Computed values

| Crystal | Symmetry | Case | Method | Energy at which optical absorption first reaches 10 per micrometre [eV] | Power reflection coefficient at 589 nm [%] | Real refractive index (589 nm) | Extinction coefficient at 589 nm | Real refractive index (193 nm) | Extinction coefficient at 193 nm | observed |
|---|---|---|---|---|---|---|---|---|---|---|
| β-GaSe | P6_3/mmc, #194 | - | DFT-LDA | 2.642 | 29.21 | 3.347 | 0.132 | 2.162 | 2.295 | GaSe (phase not stated): refractive index = 2.6 (mid-infrared) |
| F1 Rb3 S1 | Pm-3m, #221 | - | GGA-PBEsol | 3.310 | 13.93 | 2.189 | 0.062 | 1.273 | 0.623 | - |
| CuAu-type CuInS2 | - | (001) plane strained biaxially by +1.6%, remaining dimensions unchanged | HSE | 2.791 | 20.17 | 2.612 | 0.203 | 2.389 | 1.411 | unstrained CuInS2 (chalcopyrite, I-42d): refractive index = 2.6 |
| I2 La2 Pb1 | R-3m, #166 | (001)-plane biaxial strain: -1% | M05-2X | 2.929 | 23.37 | 2.872 | 0.000 | 2.488 | 1.326 | - |
| wolframite NiWO4 | - | (010)-plane biaxial strain: +1% | HSE | 4.495 | 16.34 | 2.357 | 0.000 | 2.325 | 1.380 | - |
| Hg1 Te1 | P3_221, #154 | -2.4% strain applied along the [0001] axis | HSE03 | 2.108 | 45.34 | 5.081 | 0.448 | 1.120 | 1.649 | unstrained Hg1 Te1 (F-43m): refractive index = 3.7 |
| La4TiZrO10 | Amm2 | - | GGA-PBEsol | 3.501 | 14.96 | 2.261 | 0.000 | 2.166 | 1.211 | - |
| Al3 B3 N3 P2 Sb1 | P31m, #157 | (0001)-plane biaxial strain: +1.5% | SCAN | 2.782 | 26.27 | 3.101 | 0.070 | 2.649 | 1.541 | - |